crystal; system; functional; remark; IR band intensity per simulation cell (electric field along the surface normal) [km/mol]
hydroxylated (101) face of α-cristobalite SiO2 with 4.9 OH nm⁻² present as single silanols; "band of the rock of CH3 bonded to Si (the 3rd highest in wavenumber of 3 such; one mode per cell) at the reacting site before the step O-SiMe3* + MgCp2 → O-Mg(C5H5)* + Si(C5H5)Me3 (earlier: SiMe3(NMe2) binds at O-H and loses NMe2 as HNMe2), 1.6 nm² cell"; DFT-PBEsol; "not checked against measurements; less sure, as it couples to atoms that were held"; 0.2